First-principles data

HSE06 on r2SCAN geometries run on amorphous InGaZnO4, O atom (bonded to 2 In and 1 Ga; 2.98 Å from the defect) at an O vacancy holding one H (charge +1; as H on metal; the missing O was bonded to 2 In and 1 Ga; nearest metals Ga at 1.8 Å, In at 2.2 Å, In at 3.0 Å, Ga at 3.7 Å and Ga at 3.7 Å) (remark: such values missed their lab check; a learned potential made the glass) finished: ¹⁷O NMR quadrupolar coupling parameter C_Q = 5.53 MHz
r2SCAN run on amorphous In-Ga-Zn oxide (In:Ga:Zn = 5:1:3), O atom (bonded to 2 In and 1 Ga; 3.26 Å from the defect) at interstitial H (charge +1; as a hydroxyl; nearest metals Zn at 2.4 Å, In at 2.6 Å, Ga at 2.6 Å, In at 2.8 Å and In at 3.1 Å) (remark: such values missed their lab check; a learned potential made the glass) finished: ¹⁷O NMR quadrupolar coupling parameter C_Q = 4.36 MHz, quadrupolar asymmetry parameter ηQ = 0.30